Relaxed structures from a DFT study of interstitial O near the interface of amorphous ZrO2 on amorphous Al2O3

They can include metastable forms and reference structures, such as a clean host or a free molecule. Learned potentials proposed many of the starting structures, and made any amorphous part.

A periodic cell (Al104O317Zr80, charge +1, net moment 1 μB), relaxed in HSE06:
501
Lattice="11 11 0 -11 11 0 0 0 23.5601" pbc="T T T"
Al 3.274 7.109 0.09
O 0.712 4.476 0.18
Zr 0.025 6.523 0.181
O 0.699 15.498 0.156
Zr 0.001 17.537 0.18
Al 3.22 18.098 0.217
O -3.797 7.29 0.402
Zr 1.101 9.444 0.4
Zr 4.611 13.215 0.439
Zr 1.089 20.445 0.411
O 7.084 7.219 0.517
Zr -6.375 13.221 0.474
O -1.408 14.075 0.523
O -1.403 3.048 0.582
O 3.738 5.383 0.552
O -8.699 11.105 0.604
O 2.289 11.129 0.592
O 3.713 16.381 0.598
Zr -2.903 12.79 0.807
Zr 8.104 12.758 0.847
O -0.89 8.265 1.065
Zr -2.931 8.924 1.064
Zr 8.015 8.877 1.067
Zr -6.516 9.95 1.129
Zr 4.468 9.96 1.056
O -0.919 19.255 1.068
O 1.659 7.531 1.258
O 1.652 18.529 1.294
O 4.366 7.735 1.433
O -2.422 10.949 1.385
O 8.566 10.906 1.419
O -6.63 7.715 1.514
O -3.603 5.012 1.602
O -3.599 15.954 1.598
O 0.885 1.934 1.694
O 0.853 12.935 1.678
O -4.683 9.771 1.784
O 6.297 9.781 1.754
Zr 5.328 5.763 1.906
Zr -5.694 5.714 1.963
O -6.691 12.029 2.023
O 4.332 12.034 2.001
O -6.017 14.624 2.017
O 4.975 14.623 2.033
O -0.791 5.825 2.102
O -0.788 16.834 2.113
Zr 0.009 3.793 2.2
Zr -0.002 14.795 2.176
O 0.746 9.798 2.389
O 0.735 20.794 2.391
O -4.086 12.584 2.544
O 6.943 12.578 2.605
O 3.303 9.832 2.697
O -7.693 9.827 2.761
Zr -8.924 11.571 2.789
Zr 2.066 11.567 2.768
O 1.59 4.318 3.143
Zr -0.366 8.057 3.079
O -2.498 8.949 3.118
O 8.483 8.914 3.115
O 1.582 15.306 3.126
Zr -0.375 19.045 3.078
Zr 2.973 7.898 3.258
Zr 2.977 18.892 3.33
Zr -2.721 5.336 3.405
O 3.923 6.104 3.383
O -4.357 6.695 3.38
O 6.647 6.677 3.383
Zr 7.428 10.746 3.449
Zr -2.728 16.323 3.395
O 3.917 17.088 3.437
Zr -3.588 10.781 3.458
O -1.523 3.598 3.585
Zr 5.17 13.331 3.615
Zr -5.821 13.352 3.618
O -1.521 14.591 3.571
O 1.24 7.09 3.912
O 1.233 18.084 3.936
O -7.71 12.575 4.137
O 3.284 12.552 4.123
O -1.936 11.728 4.18
O 9.057 11.715 4.199
O -4.05 14.91 4.223
O 6.941 14.92 4.209
O -1.616 6.947 4.384
O -1.619 17.934 4.392
O -4.941 9.565 4.472
O 6.066 9.562 4.464
O -10.019 11.72 4.481
O 0.973 11.715 4.468
Zr 2.691 4.959 4.652
O -6.572 14.884 4.718
O 4.415 14.857 4.725
Zr 2.67 15.922 4.654
Zr -3.537 7.947 4.869
Zr 7.462 7.933 4.88
O -0.119 8.955 4.978
Zr -2.642 13.492 5.022
Zr 8.341 13.487 5.015
O -0.123 19.951 4.973
O 3.473 8.375 5.138
O -4.491 12.414 5.096
O -7.533 8.344 5.208
O 6.473 12.448 5.16
Zr -0.614 10.831 5.525
Zr 10.393 10.825 5.529
O -2.537 9.678 5.645
O 8.464 9.659 5.645
O 1.835 3.383 5.689
O -3.477 5.979 5.695
O 1.809 14.362 5.688
O -3.482 16.977 5.718
Zr -8.666 12.387 5.986
Zr 2.323 12.375 5.975
Zr -5.152 15.736 6.005
Zr 5.849 15.728 5.991
Zr -0.081 7.152 6.077
Zr -0.082 18.138 6.074
O 1.618 5.924 6.165
Zr -6.201 9.448 6.173
Zr 4.784 9.443 6.152
O 1.617 16.905 6.165
O -0.992 1.923 6.273
O -0.772 5.181 6.305
O -6.845 11.41 6.308
O 4.138 11.405 6.314
O -0.995 12.916 6.282
O -0.773 16.167 6.313
O 4.165 5.878 6.467
O 4.168 16.86 6.475
O -3.258 3.483 6.681
O -4.477 8.32 6.656
O 6.511 8.321 6.656
O -3.258 14.474 6.694
O -9.717 10.858 6.784
O 1.269 10.855 6.776
Zr 0.754 4.129 7.235
O -6.1 14.248 7.207
O 4.905 14.255 7.205
Zr 0.759 15.127 7.253
O 1.124 19.087 7.44
Zr -2.483 5.254 7.518
O 1.118 8.091 7.452
Zr -5.262 12.404 7.493
Zr 5.747 12.411 7.464
Zr -2.481 16.25 7.529
O -1.594 7.311 7.642
Zr -3.18 9.713 7.576
Zr 7.814 9.712 7.572
O -1.088 10.459 7.582
O 9.919 10.451 7.577
O -1.589 18.301 7.643
Zr 2.889 6.9 7.68
O -3.229 11.816 7.676
O 7.78 11.815 7.664
Zr 2.901 17.902 7.659
O 1.575 2.311 7.929
O -5.172 10.345 7.931
O 5.826 10.355 7.925
O 1.575 13.308 7.937
O -4.547 5.29 7.963
O -7.208 8.728 7.981
O 3.784 8.729 7.96
O -4.553 16.277 7.982
Zr -1.437 1.61 8.254
Zr -1.445 12.613 8.268
O -0.978 3.729 8.413
O -0.968 14.728 8.429
O 1.576 5.447 8.542
Zr 0.733 9.878 8.456
O 1.58 16.465 8.546
Zr 0.742 20.865 8.455
O -6.988 11.999 8.893
O 4.02 12.013 8.915
Zr -5.882 15.225 9.039
Zr 5.131 15.236 9.028
O -4.825 13.421 9.243
O 6.187 13.429 9.229
O 4.109 6.054 9.438
O -0.008 0.714 9.518
O -2.379 5.587 9.546
O -2.623 9.262 9.48
O 8.377 9.26 9.475
Zr 4.323 10.047 9.535
O -0.016 11.721 9.529
O 4.12 17.067 9.451
Zr -6.673 10.04 9.555
O -2.375 16.59 9.552
O 3.235 3.632 9.786
O -8.795 10.422 9.796
O 2.2 10.435 9.789
Zr -8.721 12.772 9.776
Zr 2.281 12.788 9.789
O 3.247 14.645 9.755
Zr -1.531 7.448 9.907
Zr -1.526 18.449 9.916
O 0.065 8.712 10.04
O 0.073 19.704 10.041
O -2.034 2.186 10.118
O -2.038 13.195 10.131
O -5.215 8.519 10.191
O 5.779 8.52 10.165
O 2.304 7.404 10.279
O 2.311 18.404 10.318
Zr 2.158 5.338 10.485
Zr 2.187 16.339 10.482
O 0.826 3.749 10.628
Zr -1.384 4.067 10.61
Zr -1.375 15.079 10.627
O -5.144 10.97 10.678
O 5.832 10.964 10.694
O 0.856 14.765 10.659
O -0.365 6.085 11.083
Zr -6.511 7.289 11.103
Zr 4.484 7.291 11.075
Zr -5.372 12.9 11.126
Zr 5.617 12.902 11.102
O -5.387 15.052 11.073
O 5.616 15.058 11.064
O -0.374 17.085 11.112
Zr -3.698 9.63 11.191
Zr 7.291 9.625 11.18
O 3.664 9.129 11.433
Zr -0.802 0.861 11.455
O -7.323 9.132 11.454
Zr -0.799 11.883 11.472
O -7.276 12.568 11.455
O 3.709 12.634 11.465
O -2.537 7.865 11.593
Zr 1.563 8.963 11.551
O -2.542 18.869 11.591
Zr 1.574 19.951 11.567
O 1.303 1.451 11.721
O 1.302 12.47 11.743
O -2.762 11.35 11.932
O 8.237 11.338 11.912
O -2.738 4.477 12.134
O -2.74 15.486 12.134
O 3.268 5.938 12.193
O -4.814 6.575 12.208
O 6.179 6.585 12.19
O 3.269 16.926 12.218
O -0.81 2.735 12.253
Al 0.89 3.186 12.339
Al -4.459 4.844 12.274
O -0.029 10.136 12.287
O -0.803 13.767 12.258
Al -4.458 15.856 12.271
O -0.031 21.121 12.285
Al 0.899 14.208 12.378
Al -0.218 6.303 12.849
Al -8.266 12.231 12.904
Al 2.739 12.245 12.92
O -4.532 13.109 12.945
O 6.48 13.112 12.919
Al -0.212 17.3 12.877
O 1.144 7.483 12.987
O 1.149 18.477 13.022
Al -3.433 7.362 13.117
O 6.969 9.116 13.15
Al -3.439 18.366 13.113
O 0.691 4.806 13.18
O -4.018 9.114 13.162
O 0.698 15.811 13.242
O -8.875 10.476 13.401
O 2.115 10.505 13.414
O 2.229 2.924 13.495
Al 8.115 12.34 13.499
Al -2.884 12.353 13.516
O 2.211 13.908 13.567
O -1.879 6.33 13.683
O -1.884 17.34 13.694
Al 2.766 6.632 13.78
O 4.251 11.664 13.82
O 9.812 11.739 13.844
O -1.165 11.78 13.84
Al 2.758 17.604 13.821
O -6.79 11.692 13.891
O -4.369 4.639 14.038
Al -10.678 10.676 14.043
O -4.363 15.665 14.034
Al -2.58 4.567 14.117
O 3.562 8.224 14.128
Al 0.325 10.7 14.059
Al -2.581 15.582 14.132
O -7.441 8.203 14.159
O -2.348 2.833 14.431
Al 3.585 10.047 14.432
Al -5.372 12.546 14.427
Al 5.632 12.546 14.39
O -2.348 13.848 14.443
Al -7.426 10.026 14.458
O 4.396 5.907 14.655
O -3.965 11.472 14.713
O 7.029 11.473 14.703
O 4.394 16.89 14.684
Al 1.525 4.129 14.778
Al -4.145 9.701 14.834
Al 6.861 9.698 14.824
O -4.215 7.345 14.91
O 6.782 7.35 14.902
Al 1.52 15.104 14.864
O 0.86 1.226 15
Al -0.781 2.13 15.061
O 0.84 12.208 15.109
Al -0.782 13.143 15.094
O 1.948 5.875 15.202
Al -6.085 7.558 15.203
Al 4.915 7.572 15.175
Al 5.413 15.632 15.3
Al -5.584 15.658 15.29
O 1.958 16.854 15.28
O -5.814 9.516 15.444
O 5.189 9.514 15.432
O -0.203 9.659 15.389
O -0.159 20.66 15.415
O -0.161 3.844 15.458
O 5.218 13.831 15.548
O -5.754 13.87 15.54
O -0.175 14.85 15.511
O -2.784 9.197 15.843
O 8.24 9.184 15.804
O -2.564 5.21 15.964
O -7.977 10.771 15.991
O 3.069 10.817 15.959
O -2.572 16.234 15.976
O 2.441 3.25 16.063
Al -2.803 7.333 16.09
Al -8.78 12.39 16.084
Al -2.789 18.32 16.078
Al 2.18 12.349 16.236
O 2.381 14.202 16.188
O -1.036 7.102 16.391
O -1.01 18.1 16.392
Al -1.687 10.438 16.538
Al 9.332 10.418 16.516
O -1.408 12.235 16.486
O 9.629 12.221 16.476
Al -0.76 5.194 16.578
Al -0.761 16.21 16.625
Al 0.045 8.478 16.676
Al 0.07 19.47 16.71
O 4.306 7.384 16.836
Al 2.28 6.304 16.932
O -6.668 7.401 16.874
Al 2.251 17.278 17.026
O -5.162 15.887 17.065
O 5.851 15.899 17.055
Al 4.341 10.315 17.178
Al -6.663 10.356 17.211
O 1.618 7.948 17.327
Al 5.483 13.418 17.315
Al -5.509 13.476 17.308
O -5.757 11.81 17.361
O 1.643 18.965 17.417
Al -3.367 4.637 17.478
O 0.726 5.536 17.476
O 5.291 11.744 17.47
O 7.234 13.847 17.479
Al -3.369 15.697 17.517
O -3.763 13.879 17.557
O 0.706 16.534 17.566
O -3.643 7.173 17.683
Al 8.475 12.64 17.71
O -3.651 18.155 17.668
O -0.654 9.722 17.81
O -2.989 10.987 17.83
O 8.015 10.96 17.795
O -8.674 12.638 17.785
Al -2.516 12.67 17.751
O -0.681 20.688 17.82
Al 2.486 3.47 17.86
O 2.456 12.549 17.945
O 3.185 5.21 17.999
Al 5.602 7.622 17.991
Al -5.38 7.653 18.02
Al 2.518 14.393 17.978
O -1.388 4.365 18.104
O -1.43 15.411 18.128
O 3.179 16.193 18.09
O 5.53 9.345 18.187
O -5.46 9.39 18.244
O 2.968 10.07 18.398
O -8.032 10.187 18.518
Al 4.86 4.983 18.619
O -6.672 14.17 18.565
O 4.389 14.174 18.571
Al 4.89 15.986 18.622
Al 2.121 8.656 18.881
Al -4.047 10.189 18.941
Al 6.868 10.243 18.885
Al 2.138 19.72 18.962
O 1.191 3.627 19.088
Al 0.135 5.107 19.146
O -3.379 5.078 19.222
Al -8.725 11.669 19.214
O 1.147 14.56 19.16
Al 0.13 16.067 19.241
O -1.984 2.039 19.304
O 5.275 6.574 19.348
O -1.868 13.075 19.31
O -3.404 16.137 19.263
O -5.688 6.585 19.364
Al -2.968 6.905 19.433
Al -0.313 10.38 19.422
Al 2.669 11.503 19.447
Al -0.435 21.406 19.415
Al -2.997 17.973 19.459
O 0.542 0.848 19.574
O -1.228 6.721 19.665
O -3.262 8.801 19.712
O 7.64 8.852 19.692
O -1.267 17.894 19.688
Al -2.19 3.799 19.761
O 0.64 8.957 19.829
O 0.851 11.625 19.759
Al -2.212 14.851 19.774
O 0.653 20.079 19.881
O 1.132 6.214 20.167
O 3.013 7.914 20.182
O 1.117 17.27 20.186
O -4.277 11.392 20.297
O 6.649 11.416 20.279
O 3.037 18.952 20.252
Al 0.738 2.502 20.388
O -8.407 13.01 20.377
Al 0.986 13.305 20.398
O -5.71 15.404 20.436
O 5.336 15.414 20.436
O 2.74 13.001 20.466
Al -7.086 14.175 20.537
Al 0.014 7.514 20.61
O -1.551 10.809 20.571
O 9.374 10.779 20.62
Al 3.966 14.212 20.588
Al 0.008 18.594 20.622
O -0.659 4.008 20.716
Al -2.726 12.292 20.698
Al 8.201 12.269 20.733
O 3.707 10.623 20.77
O -0.778 15.245 20.757
Al 2.687 6.285 21.021
O -7.159 10.503 21.004
O -3.225 14.027 21.012
Al 2.675 17.293 21.038
O -3.706 6.903 21.142
O -8.431 10.966 21.059
O 7.841 14.051 21.09
Al -5.256 6.03 21.161
Al 5.699 6.064 21.157
O -3.77 17.966 21.162
O 2.947 4.481 21.349
Al -3.686 8.628 21.425
Al 7.213 8.698 21.399
Al 3.928 8.868 21.395
O 2.97 15.518 21.364
Al -6.93 8.653 21.542
Al 5.231 11.266 21.454
O -5.998 13.151 21.547
Al -5.568 11.274 21.567
O 5.044 13.219 21.617
O -5.28 9.332 21.666
O 5.625 9.355 21.7
Al -4.684 14.439 21.808
O 4.295 6.921 21.93
Al 6.37 14.433 21.879
O -6.644 6.883 21.952
O 0.426 13.402 22.104
O 0.428 2.361 22.167
O 0.038 8.003 22.311
Al -1.487 10.658 22.325
O 0.073 19.054 22.337
Al 9.466 10.625 22.372
O -2.563 12.032 22.476
O 8.399 12.008 22.516
Al -0.68 3.785 22.625
O -4.618 5.049 22.592
O -2.577 9.309 22.594
O 8.355 9.274 22.615
Al -0.681 14.841 22.566
O -4.629 16.047 22.556
O 1.932 6.307 22.671
O 1.948 17.336 22.693
O -1.59 5.423 22.924
O -1.614 16.488 22.967
Al 2.476 4.512 23.126
O -7.827 8.867 23.13
O 3.095 8.903 23.06
O 0.05 10.938 23.079
Al 2.469 15.526 23.133
O 0.01 21.916 23.122
O 5.05 11.331 23.233
O -5.844 11.315 23.304
O -8.231 13.738 23.443
O 2.743 13.757 23.45
Al 1.267 1.497 23.523
Al -3.259 5.686 23.523
Al 1.242 12.518 23.505
O -4.471 13.677 23.463
O 6.548 13.681 23.541
Al -3.293 16.673 23.525

A periodic cell (Al104O317Zr80), relaxed in HSE06:
501
Lattice="11 11 0 -11 11 0 0 0 23.5601" pbc="T T T"
Al 3.27 7.13 0.087
Al 3.239 18.1 0.149
O 0.689 4.506 0.156
Zr 0.004 6.551 0.171
O 0.692 15.494 0.162
Zr 0.004 17.536 0.182
Zr 1.095 9.46 0.401
Zr -6.383 13.247 0.425
Zr 4.61 13.235 0.441
Zr 1.078 20.447 0.396
O -1.417 3.082 0.54
O -3.907 7.245 0.509
O 7.098 7.252 0.508
O -1.399 14.079 0.535
O 3.718 5.407 0.557
O -8.723 11.129 0.584
O 2.28 11.143 0.591
O 3.717 16.387 0.576
Zr -2.883 12.79 0.823
Zr 8.103 12.785 0.818
O -0.933 8.271 1.06
Zr -2.981 8.896 1.056
Zr 8.032 8.901 1.062
Zr -6.556 9.981 1.052
Zr 4.463 9.976 1.05
O -0.922 19.263 1.069
O 1.633 7.553 1.272
O 1.631 18.527 1.291
O 4.356 7.753 1.433
O -2.452 10.932 1.421
O 8.556 10.935 1.422
O -6.645 7.737 1.467
O -3.597 4.983 1.612
O -3.597 15.985 1.607
O 0.847 1.942 1.674
O -4.72 9.793 1.732
O 6.293 9.794 1.744
O 0.843 12.94 1.688
Zr -5.676 5.763 1.928
Zr 5.322 5.77 1.904
O -6.669 12.052 1.978
O 4.332 12.051 2.001
O -6.02 14.65 2.006
O 4.98 14.646 2.024
O -0.789 5.846 2.111
O -0.791 16.84 2.12
Zr -0.011 3.808 2.173
Zr -0.013 14.804 2.182
O 0.732 9.806 2.389
O 0.734 20.797 2.386
O -4.059 12.613 2.59
O 6.943 12.611 2.591
O -7.702 9.85 2.704
O 3.296 9.848 2.692
Zr -8.944 11.579 2.764
Zr 2.062 11.579 2.772
O 1.579 4.314 3.116
Zr -0.367 8.047 3.067
O -2.531 8.935 3.11
O 8.48 8.936 3.115
O 1.578 15.312 3.122
Zr -0.365 19.04 3.074
Zr 2.966 7.91 3.249
Zr 2.968 18.91 3.27
Zr -2.73 5.335 3.412
O 3.915 6.117 3.379
O -4.364 6.687 3.392
O 6.638 6.691 3.386
Zr -3.596 10.773 3.404
Zr 7.409 10.774 3.411
Zr -2.736 16.335 3.409
O 3.914 17.114 3.401
O -1.53 3.592 3.572
Zr -5.836 13.373 3.6
Zr 5.166 13.368 3.61
O -1.537 14.586 3.571
O 1.245 7.074 3.907
O 1.244 18.072 3.927
O -7.719 12.575 4.107
O 3.28 12.574 4.121
O -1.978 11.694 4.227
O 9.03 11.698 4.225
O -4.063 14.927 4.225
O 6.941 14.927 4.226
O -1.615 6.952 4.387
O -1.617 17.948 4.391
O -4.919 9.594 4.472
O 6.082 9.595 4.473
O -10.031 11.718 4.467
O 0.968 11.72 4.472
Zr 2.664 4.971 4.625
Zr 2.663 15.963 4.634
O -6.592 14.9 4.707
O 4.409 14.895 4.717
Zr -3.535 7.952 4.88
Zr 7.463 7.952 4.879
O -0.097 8.953 4.961
Zr -2.668 13.487 5.023
Zr 8.339 13.489 5.022
O -0.098 19.951 4.965
O -7.528 8.392 5.142
O 3.474 8.398 5.124
O -4.551 12.478 5.159
O 6.458 12.473 5.162
Zr -0.609 10.817 5.536
Zr 10.392 10.816 5.536
O 1.824 3.39 5.671
O -3.473 5.986 5.71
O -2.49 9.602 5.688
O 8.506 9.609 5.685
O 1.817 14.385 5.678
O -3.479 16.986 5.711
Zr -8.68 12.392 5.964
Zr 2.32 12.392 5.972
Zr -5.164 15.75 5.995
Zr 5.84 15.75 5.997
Zr -0.087 7.152 6.076
Zr -0.082 18.148 6.077
O 1.616 5.928 6.164
Zr -6.216 9.456 6.155
Zr 4.781 9.455 6.151
O 1.619 16.922 6.173
O -0.985 1.925 6.273
O -0.772 5.176 6.298
O -6.867 11.417 6.302
O 4.133 11.418 6.313
O -0.989 12.924 6.274
O -0.772 16.176 6.305
O 4.168 5.902 6.464
O 4.172 16.898 6.475
O -3.25 3.48 6.693
O -4.498 8.329 6.654
O 6.5 8.33 6.653
O -3.25 14.481 6.693
O -9.726 10.863 6.778
O 1.273 10.862 6.779
Zr 0.76 4.133 7.231
O -6.104 14.269 7.2
O 4.901 14.267 7.203
Zr 0.759 15.132 7.241
O 1.12 8.098 7.446
Zr -5.259 12.419 7.448
O 1.122 19.095 7.448
Zr -2.477 5.249 7.525
Zr 5.748 12.419 7.452
Zr -2.481 16.253 7.526
Zr -3.19 9.716 7.581
Zr 7.811 9.713 7.581
O -1.081 10.467 7.594
O 9.921 10.463 7.593
O -3.223 11.818 7.647
O 7.781 11.816 7.649
Zr 2.891 6.905 7.678
O -1.575 7.291 7.656
Zr 2.894 17.904 7.683
O -1.579 18.293 7.658
O 1.583 2.318 7.917
O -5.179 10.365 7.921
O 5.823 10.365 7.925
O 1.586 13.317 7.927
O -4.545 5.291 7.971
O -7.217 8.738 7.963
O 3.781 8.739 7.959
O -4.551 16.289 7.972
Zr -1.435 1.612 8.252
Zr -1.441 12.616 8.254
O -0.965 3.729 8.418
O -0.966 14.73 8.424
O 1.573 5.458 8.542
Zr 0.743 9.879 8.46
O 1.575 16.458 8.549
Zr 0.746 20.876 8.461
O -6.991 12.007 8.895
O 4.019 12.014 8.916
Zr -5.872 15.231 9.034
Zr 5.132 15.234 9.032
O -4.823 13.423 9.225
O 6.186 13.426 9.225
O 4.116 6.064 9.442
O 4.12 17.064 9.447
O 0.008 0.731 9.521
O -2.621 9.253 9.475
O 8.378 9.254 9.477
Zr -6.673 10.05 9.54
Zr 4.328 10.05 9.539
O 0.003 11.735 9.523
O -2.373 5.58 9.552
O -2.379 16.583 9.554
O 3.241 3.647 9.761
O -8.791 10.428 9.797
O 2.207 10.433 9.796
Zr -8.719 12.784 9.775
Zr 2.278 12.786 9.787
O 3.248 14.644 9.765
Zr -1.517 7.44 9.909
Zr -1.521 18.442 9.913
O 0.072 8.712 10.042
O 0.072 19.71 10.045
O -2.031 2.184 10.118
O -2.039 13.188 10.12
O -5.218 8.519 10.175
O 5.781 8.518 10.172
O 2.311 7.407 10.295
O 2.313 18.405 10.298
Zr 2.169 5.337 10.481
Zr 2.178 16.334 10.485
O 0.85 3.745 10.642
Zr -1.373 4.063 10.615
Zr -1.379 15.069 10.621
O -5.149 10.964 10.683
O 5.845 10.963 10.693
O 0.854 14.749 10.652
O -0.352 6.076 11.091
Zr -6.511 7.292 11.094
Zr 4.486 7.291 11.088
Zr -5.368 12.899 11.11
Zr 5.616 12.9 11.102
O -5.382 15.051 11.068
O 5.62 15.054 11.065
O -0.365 17.075 11.101
Zr -3.698 9.621 11.185
Zr 7.298 9.622 11.187
O -7.325 9.132 11.448
O 3.673 9.132 11.443
O -7.279 12.616 11.448
Zr -0.788 0.862 11.462
Zr -0.793 11.87 11.463
O 3.71 12.619 11.465
O -2.531 7.857 11.586
Zr 1.571 8.955 11.565
O -2.537 18.86 11.591
Zr 1.573 19.948 11.57
O 1.312 1.452 11.732
O 1.303 12.458 11.746
O -2.754 11.338 11.92
O 8.251 11.332 11.916
O -2.731 4.472 12.127
O -2.74 15.477 12.135
O 3.27 5.924 12.2
O -4.809 6.576 12.194
O 6.183 6.575 12.2
O -0.807 13.751 12.25
O 3.267 16.925 12.204
O -0.799 2.74 12.25
Al -4.45 4.845 12.268
O -0.027 10.126 12.287
Al -4.459 15.844 12.277
O -0.02 21.123 12.292
Al 0.903 3.185 12.358
Al 0.896 14.194 12.371
Al -0.207 6.289 12.859
Al -8.248 12.229 12.906
Al 2.741 12.234 12.922
O -4.513 13.112 12.928
O 6.48 13.1 12.918
Al -0.213 17.288 12.869
O 1.151 7.47 13.002
O 1.146 18.467 13.009
Al -3.424 7.355 13.112
Al -3.431 18.357 13.114
O 0.702 4.795 13.207
O -4.003 9.108 13.151
O 6.983 9.109 13.155
O 0.695 15.798 13.226
O -8.873 10.491 13.413
O 2.121 10.484 13.404
O 2.222 2.899 13.542
Al -2.874 12.346 13.505
Al 8.121 12.339 13.499
O 2.215 13.903 13.556
O -1.871 6.321 13.679
O -1.881 17.325 13.688
Al 2.769 6.6 13.801
O -6.735 11.659 13.81
O 4.247 11.66 13.835
O -1.162 11.768 13.838
O 9.832 11.756 13.841
Al 2.766 17.593 13.812
O -4.359 4.644 14.029
O -4.368 15.641 14.04
Al -2.574 4.567 14.128
O -7.45 8.199 14.138
O 3.57 8.199 14.129
Al -10.668 10.686 14.064
Al 0.328 10.687 14.059
Al -2.582 15.569 14.135
O -2.347 2.831 14.432
Al -7.398 10.032 14.434
Al 3.589 10.027 14.43
Al -5.359 12.538 14.403
Al 5.635 12.54 14.4
O -2.343 13.836 14.441
O 4.397 5.881 14.666
O -3.956 11.466 14.701
O 7.038 11.466 14.7
O 4.405 16.888 14.65
Al 1.517 4.1 14.828
Al -4.136 9.693 14.824
Al 6.864 9.695 14.828
O -4.206 7.338 14.896
O 6.79 7.34 14.901
Al 1.525 15.085 14.855
O 0.846 1.21 15.081
Al -0.784 2.128 15.083
O 0.852 12.198 15.092
Al -0.776 13.13 15.09
O 1.953 5.844 15.237
Al -6.085 7.56 15.18
Al 4.921 7.552 15.182
Al -5.586 15.629 15.304
Al 5.424 15.642 15.292
O 1.969 16.827 15.26
O -5.807 9.493 15.399
O 5.191 9.505 15.423
O -0.193 9.65 15.391
O -0.177 20.65 15.406
O -0.179 3.844 15.48
O 5.235 13.846 15.536
O -0.173 14.838 15.497
O -5.763 13.829 15.557
O -2.777 9.19 15.837
O 8.23 9.186 15.829
O -7.912 10.837 15.946
O -2.573 5.215 15.965
O 3.053 10.783 15.955
O -2.573 16.215 15.973
O 2.39 3.221 16.149
Al -2.802 7.325 16.087
Al -2.795 18.319 16.089
Al 2.186 12.328 16.23
Al -8.807 12.37 16.191
O 2.386 14.181 16.178
O -1.03 7.095 16.385
O -1.022 18.087 16.389
Al -1.687 10.432 16.547
Al 9.321 10.423 16.544
O -1.384 12.231 16.492
O 9.609 12.225 16.488
Al -0.773 5.197 16.603
Al -0.765 16.195 16.616
Al 0.048 8.47 16.681
Al 0.056 19.462 16.698
O -6.677 7.358 16.841
O 4.33 7.383 16.845
Al 2.242 6.258 16.978
Al 2.252 17.252 17.005
O -5.16 15.883 17.066
O 5.843 15.888 17.057
Al 4.346 10.317 17.169
Al -6.693 10.353 17.223
O 1.618 7.927 17.335
Al -5.504 13.437 17.335
Al 5.492 13.44 17.308
O -5.694 11.759 17.448
O 5.273 11.766 17.395
O 1.61 18.91 17.374
Al -3.368 4.673 17.506
O 0.699 5.517 17.527
O 7.238 13.862 17.522
Al -3.371 15.673 17.511
O 0.709 16.494 17.547
O -3.756 13.864 17.551
O -3.654 7.153 17.669
Al 8.485 12.659 17.742
O -3.652 18.157 17.673
O -0.648 9.714 17.812
O -2.979 10.99 17.816
O 8.015 10.977 17.818
Al -2.496 12.668 17.757
O -0.666 20.694 17.821
Al 2.505 3.418 17.948
O 2.463 12.534 17.939
O -8.553 12.585 17.896
Al -5.397 7.636 17.991
Al 5.611 7.64 17.999
Al 2.52 14.376 17.969
O -1.437 4.391 18.114
O 3.174 5.195 18.058
O -1.431 15.39 18.122
O 3.173 16.172 18.083
O -5.477 9.362 18.171
O 5.546 9.369 18.186
O -8.117 10.087 18.367
O 2.979 10.064 18.396
Al 4.877 4.988 18.638
O -6.63 14.174 18.588
O 4.391 14.165 18.582
Al 4.884 15.985 18.628
Al 2.127 8.652 18.877
Al 6.894 10.23 18.909
Al -4.135 10.263 18.886
Al 2.108 19.664 18.919
O 1.134 3.57 19.117
O 1.148 14.533 19.147
Al 0.116 5.061 19.206
Al 0.128 16.029 19.221
O -1.922 2.064 19.32
O -3.412 5.113 19.256
O -1.857 13.074 19.322
O -3.413 16.116 19.254
O -5.692 6.587 19.351
O 5.295 6.594 19.356
Al -0.311 10.373 19.425
Al 2.666 11.497 19.446
Al -8.425 11.578 19.377
Al -0.344 21.383 19.424
Al -3.021 6.959 19.454
Al -3.021 17.952 19.463
O -1.291 6.837 19.676
O 7.637 8.834 19.709
O -3.369 8.854 19.676
O 0.848 11.625 19.75
O -10.246 11.703 19.672
O -1.298 17.858 19.683
Al -2.218 3.835 19.778
O 0.663 8.97 19.834
Al -2.209 14.849 19.779
O 0.643 19.991 19.87
O 1.097 6.232 20.176
O 3.022 7.914 20.178
O -6.777 11.081 20.168
O 1.074 17.212 20.199
O 3.022 18.838 20.16
O -4.206 11.435 20.302
O 6.663 11.417 20.28
Al 0.9 2.357 20.392
Al 0.979 13.297 20.401
O -8.356 13.024 20.492
O 2.732 12.99 20.469
O -5.702 15.439 20.451
O 5.302 15.436 20.452
Al -0.016 7.545 20.608
O -1.531 10.788 20.595
O 9.41 10.79 20.58
Al -7.081 14.201 20.59
Al 3.952 14.207 20.581
Al -0.024 18.543 20.62
O -0.756 4.19 20.741
Al -2.683 12.297 20.725
Al 8.222 12.279 20.718
O 3.718 10.623 20.766
O -0.768 15.224 20.753
Al 2.661 6.307 21.02
O -7.811 10.394 20.955
Al 2.643 17.261 21.019
O -3.183 14.045 21.057
O 7.802 14.041 21.063
Al -5.302 6.072 21.169
Al 5.68 6.08 21.179
O -3.779 6.984 21.168
O -3.771 17.952 21.181
O 2.948 4.53 21.361
Al -3.82 8.722 21.373
Al 7.214 8.686 21.416
Al 3.933 8.873 21.397
O 2.948 15.5 21.368
Al -7.09 8.73 21.456
Al 5.238 11.276 21.453
Al -5.597 11.353 21.464
O -5.433 9.4 21.61
O 5.035 13.223 21.607
O -5.963 13.26 21.633
O 5.631 9.361 21.71
Al -4.643 14.475 21.847
O 4.289 6.951 21.947
Al 6.346 14.456 21.856
O -6.697 6.931 21.96
O 0.392 2.395 22.126
O 0.422 13.395 22.11
O 0.017 8.05 22.312
Al -1.51 10.613 22.341
Al 9.482 10.631 22.328
O 0.045 19.037 22.332
O -2.534 12.027 22.503
O 8.417 12.012 22.497
Al -0.697 3.838 22.574
O -4.631 5.068 22.583
O -2.692 9.319 22.593
O 8.368 9.29 22.604
Al -0.688 14.839 22.564
O -4.651 16.071 22.602
O 1.916 6.349 22.674
O 1.926 17.325 22.684
O -1.62 5.483 22.955
O -1.619 16.483 22.966
Al 2.457 4.543 23.126
O -7.915 8.872 23.114
O 3.089 8.925 23.062
O 0.019 10.934 23.105
Al 2.459 15.526 23.138
O 0.016 21.928 23.09
O -5.948 11.34 23.205
O 5.051 11.347 23.232
Al 1.242 1.526 23.499
O 2.739 2.77 23.451
Al -3.286 5.691 23.54
Al 1.233 12.529 23.516
O -4.435 13.687 23.509
O 6.544 13.697 23.519
O 2.736 13.76 23.462
Al -3.288 16.698 23.535
